DFT results

Formula	Symmetry	System	Theory	Result
MgVSbO6	Cm	-	B3PW91	calculated smallest direct gap 3.797 eV
InSO3H	P-1	on the lattice of InSeO3H	MS2	calculated smallest direct gap 1.755 eV
Na2La2AsCl5	I4/mmm	-	evGW@r2SCAN	calculated smallest direct gap 0.527 eV
BiN9	R-3	-	HSE06+D3	calculated smallest direct gap 3.845 eV; hole mass (harmonic mean over directions) 1.970 m_e
Ag2CdSnTeS2Se	Cm	+1.2% uniaxial strain along [010]	SCAN0	calculated smallest direct gap 1.568 eV
BiSF	P4/nmm	on the lattice of YSF	hybrid DFT (HSE06)	calculated smallest direct gap 2.142 eV; shear modulus (Hill average) 57.83 GPa; Young's modulus (Hill average) 154.4 GPa; elastic constant C11 225.9 GPa; elastic constant C12 122.2 GPa; elastic constant C13 117.3 GPa
CsZnIrCl6	P312	-	HLE17	calculated smallest direct gap 2.655 eV
NaAgSe	Cmme	on the lattice of NaAgS	DD-r2SCANH	calculated smallest direct gap 3.657 eV
Y2ScAlN4	I-4m2	-	DFT (PBEsol)	calculated smallest direct gap 0.378 eV
YAlO2S	P4mm	-1.2% biaxial strain in the (001) plane	hybrid DFT (HSE06)	calculated smallest direct gap 4.682 eV; median energy of the optical transitions 9.557 eV; energy relative to the unstrained cell 4.579 meV/atom; mean in-plane stress, positive in tension -4.091 GPa
Ca2Ga2O5	Ima2	-2.4% uniaxial strain along [010]	HSEsol	calculated smallest direct gap 3.991 eV; median energy of the optical transitions 10.85 eV
PbSnTe2	P-1	-	HSE12	calculated smallest direct gap 1.006 eV
NaHgSe	C2/m	+2% uniaxial strain along [001], other dimensions held	hybrid DFT (HSE06)	calculated smallest direct gap 2.003 eV; hole mass (harmonic mean over directions) 0.494 m_e
C16H11N3	P-1	at 4 GPa	SCC-DFTB+LJ (tight binding)	calculated smallest direct gap 2.189 eV
C10H10O4Se2	P-1	on the lattice of C10H10O4S2	TPSSh	calculated smallest direct gap 3.743 eV
SrCaY4O8	Amm2	+2.4% biaxial strain in the (001) plane, other dimensions held	hybrid DFT (HSE06)	calculated smallest direct gap 4.821 eV
Sr4Zr3O10	I4/mmm	+2% uniaxial strain along [110]	DD-r2SCANH	calculated smallest direct gap 5.934 eV
Pb2ScO3F	P4/nmm	-	hybrid DFT (HSE06)	calculated smallest direct gap 3.142 eV
ordered Zr0.75Ti0.25S2	R-3m	at 1 GPa	DFT (PBEsol)	calculated smallest direct gap 0.402 eV
Cd3Be2STe4	Cm	+3% shear strain between [010] and [100]	DFT (PBEsol)	calculated smallest direct gap 1.147 eV
ZrSiTe4	Cmc21	at 1.5 GPa	hybrid DFT (HSE06)	calculated smallest direct gap 0.754 eV
BeZnSeTe	Pmm2	-3% biaxial strain in the (010) plane, other dimensions held	GW (G₀W₀@HSE06)	calculated smallest direct gap 2.506 eV
Ca2Si3O8	C2/m	+1% biaxial strain in the (001) plane, other dimensions held	GLLB-SC	calculated smallest direct gap 8.365 eV
lead(II) oxalate (PbC2O4)	C2/c	+1.6% biaxial strain in the (010) plane, other dimensions held	hybrid DFT (HSE06)	calculated smallest direct gap 4.380 eV